ordered Bi$_2$Se$_{0.75}$Te$_{0.25}$ in P3m1 by r²SCAN+D3(BJ) => volume 31.8 Å³ per atom